r2SCAN+rVV10 predicts that Cu₂SeS₃ in P2₁ has a ΔE_f of -0.18 eV atom⁻¹.

DFT-r2SCAN predicts that the mercury telluride HgTe₅ in P3₂21 has a calculated minimum vertical gap between the valence and conduction bands of 1.17 eV.

HSE06 with spin-orbit coupling where it matters, over all directions gives Cu₂ZnGaSi₂P₃S₃ in P3₁ (carriers: electrons) an effective mass of electrons of 0.34 m0.

DFT-HSE06 gives the barium aluminum oxide BaAl₁₂O₁₉ in P6₃mc a calculated band-gap energy of 6.72 eV.

Boltzmann equation in PET-MAD, on a structure that the potential relaxed and DFT didn't gives calcium metavanadate in P312 (temperature: 300) an average phonon broadening relative to mode frequency at 300 K from the BTE with a machine-learning force field of 17.01 %.

DFT-HSE06 gives the calcium iron nickel hydride Ca₂FeNiH₆ in Fm3̄m a calculated band-gap energy of 0.92 eV.

DFT-r2SCAN predicts that the lanthanum magnesium silicide La₆Mg₂₃Si in Fm3̄m has an incompressibility of 39 GPa.

DFT-r2SCAN predicts that a (130) slab of lithium scandium oxide LiSc₂O₃ in Immm has a surface energy of 1.09 J/m².

DFT-r2SCAN predicts that Zr8Al4C11 in P63/mmc has a V/N of 12.4 A^3/atom.

DFT-r2SCAN predicts that CsAlSeS in P21/c has a magnetic moment of 0.00 μ_B/atom.

DFT-r2SCAN gives the copper zinc scandium telluride Cu₃ZnScTe₄ in P4̄3m an incompressibility of 56 GPa.

DFT-r2SCAN predicts that a (111) slab of MgAgAs-type LuPtSb (remark: may be polar) has a surface energy of 1.51 J/m².

DFT-r2SCAN predicts that a (213) slab of Fe₅SiB₂ in I4/mcm has a surface energy of 2.39 J/m².

DFT-r2SCAN gives a (100) slab of Al₆SiTe₃O₂₀ in Cmmm a surface energy of 1.23 J/m².

DFT-r2SCAN predicts that the lead hafnium titanium oxide Pb₄Hf₃TiO₁₂ in Pm has a magnetic moment of 0.00 μ_B/atom.

DFT-r2SCAN gives the copper aluminum titanium sulfide Cu₅Al₉TiS₂₀ in R3̄m a minimum plasma frequency over all directions of 1.81 eV, an ω_p (maximum over directions) of 2.27 eV, an a-axis plasma energy ħω_p of 2.27 eV, a ħω_p,b of 2.27 eV, an ω_p,c of 1.81 eV and an rms group velocity of electrons at the Fermi energy of 2.45 10⁵ m/s.